First-principles data

the gas-phase reaction Hf(OEt)4 → HfH(OEt)3 + MeCHO was studied in ωB97M(2)//PBE0-D3(BJ) (remark: not checked against measurements), where its ΔH_298K for the reaction equals 221.4 kJ mol⁻¹.
Within RPBE//r²SCAN+rVV10, dichlorobis(cyclopentadienyl)hafnium adsorbed on bare ruthenium(0001) (in-plane cell area 1.01 nm²) (remark: not checked against measurements) is found to have an energy of molecular adsorption, with negative values meaning bound of 0.90 eV.